Computed values

* Zr4Ga2BC (P2/m, no. 10): r2SCAN+SOC average DOS within approximately ±0.4 eV of the Fermi level 0.454 states/eV per atom
* D022 titanium trialuminide, Cu_Al defect (site 1 of 2), 1 out of 27: PBEsol substitution energy 1.07 eV
* Mg6ZnIn2 (P-62m, no. 189): PET-OMat-S (machine-learned potential) atomic volume 21.9 Å³/atom
* BaLu2O4 (I4_1/amd, no. 141), S_O defect, 1 out of 16: HSE06 a 6.991 Å, cell parameter along the c axis 9.861 Å, doped-site bond distance d_avg, averaged over the 4 nearest neighbours 2.714 Å, relative change in mean atomic volume 2.324 %